Computed values

rev-vdW-DF2 run on a 6-layer stack of BN in Ab Bc Ab Bc Ca Bc stacking, sites lettered from the bottom, anions in capitals (remark: not checked against measurements) finished: mean electrostatic potential at the atomic positions in layer 2 referenced to that in layer 1 (bottom layer counted first) = 157.0 mV, mean electrostatic potential at the atomic positions in layer 3 referenced to that in layer 2 (bottom layer counted first) = -128.8 mV, mean electrostatic potential at the atomic positions in layer 4 referenced to that in layer 3 (bottom layer counted first) = 136.7 mV, mean electrostatic potential at the atomic positions in layer 5 referenced to that in layer 4 (bottom layer counted first) = 133.9 mV, mean electrostatic potential at the atomic positions in layer 6 referenced to that in layer 5 (bottom layer counted first) = -157.1 mV